Calculated properties

HSE06 with spin–orbit coupling run on CaAuP (P6_3/mmc, #194) finished: thermoelectric power of the undoped crystal at room temperature = -89 μV/K, thermoelectric power of the undoped crystal at 600 K = -77 μV/K, thermoelectric power of the undoped crystal at 900 K = -42 μV/K
r2SCAN with spin–orbit coupling run on Cu2MnHfS4 (I-42m, #121) finished: local orbital moment on Mn for spin quantisation along the c axis = 0.005 μB, Mn orbital moment for magnetization along [110] = 0.005 μB
r2SCAN with spin–orbit coupling run on Fe2CoAuN (P4/mmm, #123) finished: MAE density = 0.16 MJ/m³, magnetic anisotropy energy (MAE) = 0.020 meV per magnetic atom
r2SCAN meta-GGA run on RbFeIO6 (P312) finished: theoretical E_g (direct) = 0.97 eV, theoretical band gap including spin-orbit coupling = 0.90 eV
r2SCAN meta-GGA run on SnMoO4 (I4_1md, #109) finished: per-axis rms displacement of Sn atoms from equilibrium at 298 K = 0.054 Å, per-axis rms displacement of Mo atoms from equilibrium at 298 K = 0.052 Å, per-axis rms displacement of O atoms from equilibrium at 298 K = 0.072 Å
r2SCAN+rVV10 run on Au2SeCl6 (C2/c, #15), 197Au Mössbauer spectrum finished: quadrupole splitting (QS) at the Au site = -3.19 mm/s, Au-site V_zz = -29.9 ×10²¹ V/m², EFG asymmetry parameter η at the Au site = 0.20
r2SCAN with spin–orbit coupling run on samsonite (Ag4MnSb2S6) finished: Mn orbital moment for magnetization along [401] = 0.005 μB, orbital magnetic moment of manganese with spins along the b axis = 0.005 μB
r2SCAN meta-GGA run on Mg3VIr4 (P4/mmm, #123) finished: magnitude of C_Q(Ir) = 68.7 MHz, highest ν_NQR(Ir) = 38.4 MHz
r2SCAN meta-GGA run on La2Au3Ge (Fmmm, #69) finished: EFG asymmetry parameter η at the Ge site = 0.20
r2SCAN meta-GGA run on PdPtBi (C2/m) finished: EFG asymmetry parameter η at the Pd site = 0.41, highest ν_NQR(Pd) = 6.40 MHz, Pt-site V_zz = -12.6 ×10²¹ V/m², EFG asymmetry parameter η at the Pt site = 0.73
r2SCAN meta-GGA run on Zr2Mn3 (Fdd2, #43) finished: Curie point = 730 K, mean-field ordering temperature = 926 K, θ_CW = 872 K, magnon bandwidth = 284 meV, spin-wave stiffness = 477 meV Å², exchange stiffness A = 17 pJ/m
r2SCAN with spin–orbit coupling run on Co2Ga2Sn (P-3m1, #164) finished: orbital magnetic moment of cobalt with spins along [0.50 1 −0.47] = 0.051 μB, orbital magnetic moment of cobalt with spins along [0.42 0.84 1] = 0.045 μB
r2SCAN meta-GGA run on Yb/Ga2AsSb(110) metal-semiconductor junction finished: γ_int = -2.06 J m⁻²
HSE06 with spin–orbit coupling run on Ba2MgBi2 (Cmc21) finished: a-axis Seebeck coefficient α_a (undoped, T = 300 K) = -75 μV/K
GW (G0W0 from r2SCAN) run on Cu2InAlTe4 (I-4) finished: theoretical E_g (direct) = 1.60 eV, theoretical band gap including spin-orbit coupling = 1.42 eV, theoretical minimum direct band gap with spin-orbit coupling = 1.42 eV
r2SCAN meta-GGA run on AgAu2Sn8 (C2/m, #12) finished: Au-site V_zz = -7.54 ×10²¹ V/m², EFG asymmetry parameter η at the Au site = 0.86, magnitude of C_Q(Au) = 99.7 MHz, highest ν_NQR(Au) = 55.7 MHz
r2SCAN meta-GGA run on ScAuAl4Ge2 (R-3m) finished: Au-site V_zz = 8.73 ×10²¹ V/m², EFG asymmetry parameter η at the Au site = 0.00
r2SCAN with spin–orbit coupling run on Ta4CrMn (P4/mmm) finished: local orbital moment on Cr for spin quantisation along the c axis = -0.009 μB, chromium orbital moment m_orb for S ∥ a = -0.015 μB
r2SCAN meta-GGA run on ErAcNpO6 (P-31c, #163) (remark: 4f levels left out) finished: formation energy E_f calculated with spin–orbit coupling (SOC) = -3.570 eV per atom
r2SCAN meta-GGA run on La20Fe8C12Te7 (Fm-3m) finished: theoretical band gap including spin-orbit coupling = 0.00 eV
r2SCAN meta-GGA run on Sr2IrCuAl4 (Amm2, #38) finished: Ir-site V_zz = 21.8 ×10²¹ V/m², EFG asymmetry parameter η at the Ir site = 0.11, magnitude of C_Q(Ir) = 429 MHz, highest ν_NQR(Ir) = 215 MHz
r2SCAN meta-GGA run on Sc4IrAg (F-43m, #216), 193Ir Mössbauer spectrum finished: quadrupole splitting (QS) at the Ir site = 3.67 mm/s, Ir-site V_zz = 23.8 ×10²¹ V/m², EFG asymmetry parameter η at the Ir site = 0.00
r2SCAN meta-GGA run on ZnIrF6 (P-31c, #163) finished: magnitude of C_Q(Ir) = 897 MHz, highest ν_NQR(Ir) = 448 MHz
r2SCAN shifted to the HSE06 gap with spin–orbit coupling run on Ba3PbTe4 (Pmmm, #47) finished: absorption coefficient at 589 nm from direct transitions = 24 per μm, ideal solar cell efficiency η (thickness L = 0.5 μm, direct absorption) = 23.5 %